HfMoS3Te (No. 156), at 2 GPa | r2SCAN+D3(BJ) | DOS near EF (about ±0.2 eV) 0.568 states/eV per atom
LaBiInS4Cl (No. 8) | r2SCAN+D3(BJ)-ATM (remark: doubtful: it includes the strain energy of another functional's geometry) | ΔH_mix relative to Bi2InS4Cl (C2/m) and La2InS4Cl (C2/m) -14.31 meV per atom
NaGaIn2I6 (R-3) | r2SCAN+SOC | mean atomic volume 39.8 Å^3/atom
hafnium titanium ruthenium nitride Hf2TiRuN4 (No. 10) | r2SCAN+SOC | formation energy from the elements -1.29 eV/atom
potassium sodium telluride KNaTe (No. 189) | HSE06 | calculated band-gap energy 2.51 eV
strontium zinc cadmium arsenide Sr4ZnCdAs4 (No. 8), constrained to the Ca4ZnCdAs4 lattice | PBEsol (remark: doubtful) | mean electronic dielectric constant ε∞ 10.96 | polarization-averaged long-wavelength refractive index 3.311
francium tin chloride Fr2SnCl4 (No. 139), constrained to the Fr2GeCl4 lattice | HSE06 | calculated minimum direct band gap 1.544 eV
yttrium lutetium oxide YLuO3 (No. 62) | r2SCAN+D3(BJ)-ATM | mean electronic dielectric constant ε∞ 4.135 | polarization-averaged long-wavelength refractive index 2.034
GaSbTeO6 (No. 149) | HSE06 (remark: doubtful: two programs disagree under PBEsol) | unit cell dimension c 5.920 Å
calcium hafnium zirconium oxide Ca3Hf2ZrO9 (No. 65) | PBEsol | average electron effective mass 0.52 m₀
radium lanthanum molybdenum oxide Ra2LaMoO6 (No. 225) | PET-MAD-S 1.6 (machine-learned potential) | lowest zone-center optical phonon frequency (negative if imaginary) -25.83 cm-1
sodium copper arsenide Na2CuAs (No. 63), under uniaxial strain of +2% in the [001] direction | LDA | calculated minimum direct band gap 0.611 eV